nickel aluminate spinel, Zn_{Al} center, 1 out of 16
functional: r2SCAN
a: 8.094 Å
average distance from the dopant site to its 6 nearest neighbors: 2.093 Å

Mg2HgSe3 [Cc]
functional: r2SCAN
a: 7.369 Å
lattice constant b: 12.76 Å
c lattice constant: 7.391 Å

V4AgGaC2 [P-6m2], B_{C} center, 1 out of 8
functional: r2SCAN
a: 2.918 Å
c lattice constant: 13.22 Å
average distance from the dopant site to its 6 nearest neighbors: 2.044 Å
ΔV/V (per-atom volumes): 0.468 %

Sc6AgTe2 [P-62m]
functional: r2SCAN
a: 7.849 Å
c lattice constant: 3.821 Å

Zr3Al2 [P4_2/mnm], Hf_{Zr} center (site 2 of 3), 1 out of 24
functional: r2SCAN
a: 7.655 Å
c lattice constant: 6.973 Å
average distance from the dopant site to its 6 nearest neighbors: 2.888 Å
ΔV/V (per-atom volumes): -0.235 %

Ni2In2Bi [P3m1], Ag_{Bi} center, 1 out of 6
functional: r2SCAN
a: 4.463 Å
c lattice constant: 5.423 Å
average distance from the dopant site to its 11 nearest neighbors: 2.909 Å
ΔV/V (per-atom volumes): -2.303 %

VNbMo2O10 [P4mm]
functional: r2SCAN
a: 6.860 Å
c lattice constant: 4.064 Å

MgPtZn [F-43m]
functional: r2SCAN
a: 6.046 Å
density ρ: 8.558 g/cm³
average nearest-neighbor distance: 2.618 Å
average bond length from Zn to its 4 closest atoms: 2.618 Å

Ba2Se3 [I4_1md]
functional: r2SCAN
a: 6.206 Å
c lattice constant: 16.90 Å

ScAgGa [P31m], Pt substituting for Ag (next to 3 Ga and 6 Sc), 1 in 9
functional: r2SCAN
a: 7.464 Å
c lattice constant: 3.388 Å
average distance from the dopant site to its 9 nearest neighbors: 2.749 Å
ΔV/V (per-atom volumes): -0.867 %

Hf2N2O [P21/m], As substituting for N (4-fold site), 1 in 16
functional: r2SCAN
a: 4.226 Å
lattice constant b: 3.483 Å
c lattice constant: 8.829 Å
ΔV/V (per-atom volumes): 3.010 %

CuAsF5 [C2/c], Cl substituting for F (next to 1 As), 1 in 20
functional: r2SCAN+D3(BJ)
remark: not the ground state
a: 6.893 Å
lattice constant b: 8.110 Å
c lattice constant: 7.189 Å
average distance from the dopant site to its nearest neighbor: 2.187 Å
ΔV/V (per-atom volumes): 6.133 %

Ge6Si3C [I-4m2], B_{C} center, 1 out of 5
functional: r2SCAN
a: 3.804 Å
c lattice constant: 27.20 Å
average distance from the dopant site to its 4 nearest neighbors: 2.221 Å
ΔV/V (per-atom volumes): 0.359 %

Ti5Si3 [P63/mcm], Pt substituting for Ti (15-fold site), 1 in 20
functional: PBEsol
a: 7.396 Å
c lattice constant: 5.062 Å
average distance from the dopant site to its 15 nearest neighbors: 2.962 Å
ΔV/V (per-atom volumes): -0.756 %

ordered Sn0.25Ge0.75Te [Pm]
functional: r2SCAN+rVV10
a: 7.362 Å
lattice constant b: 4.240 Å
c lattice constant: 7.703 Å

zinc selenide [P4_2/mnm], Sb_{Se} center, 1 out of 16
functional: r2SCAN
a: 6.912 Å
c lattice constant: 4.060 Å
average distance from the dopant site to its 4 nearest neighbors: 2.580 Å
ΔV/V (per-atom volumes): 1.411 %

güggenite (MgCu2O3), Bi_{Mg} center, 1 out of 8
functional: r2SCAN
a: 4.062 Å
lattice constant b: 9.476 Å
c lattice constant: 3.241 Å
average distance from the dopant site to its 6 nearest neighbors: 2.356 Å
ΔV/V (per-atom volumes): 4.381 %

Hf3Te2 [I4/mmm], S_{Te} center, S doping level: 5.56%
functional: r2SCAN+D3(BJ)
a: 3.663 Å
c lattice constant: 18.21 Å
average distance from the dopant site to its 5 nearest neighbors: 2.631 Å
ΔV/V (per-atom volumes): -0.995 %

β-B3Si, Rh_{Si} center (site 1 of 2), 1 out of 8
functional: HSE06
a: 8.385 Å
lattice constant b: 12.51 Å
c lattice constant: 6.187 Å
average distance from the dopant site to its 2 nearest neighbors: 2.060 Å
ΔV/V (per-atom volumes): 0.214 %

ordered ZrSb0.5P0.5 [P6_3/mmc]
functional: r2SCAN
a: 3.844 Å
c lattice constant: 13.32 Å
density ρ: 6.532 g/cm³
average nearest-neighbor distance: 2.696 Å
shortest interatomic distance d_min: 2.608 Å

ordered InAs0.5Sb0.5 [Cm]
functional: r2SCAN
a: 7.758 Å
lattice constant b: 4.479 Å
c lattice constant: 29.41 Å

Au13Ag3 [Amm2], Cu substituting for Ag (next to 2 Ag and 10 Au), 1 in 6
functional: r2SCAN
a: 8.284 Å
lattice constant b: 8.216 Å
c lattice constant: 8.156 Å
average distance from the dopant site to its 12 nearest neighbors: 2.859 Å
ΔV/V (per-atom volumes): -0.864 %

In2GaTe2Se [C2], S substituting for Se, 1 in 5
functional: r2SCAN
a: 7.364 Å
lattice constant b: 12.65 Å
c lattice constant: 4.251 Å
average distance from the dopant site to its 6 nearest neighbors: 2.855 Å
ΔV/V (per-atom volumes): -0.595 %

HgSbAs [P3m1]
functional: r2SCAN
a: 3.991 Å
c lattice constant: 5.963 Å
density ρ: 8.019 g/cm³
average nearest-neighbor distance: 2.873 Å
shortest interatomic distance d_min: 2.731 Å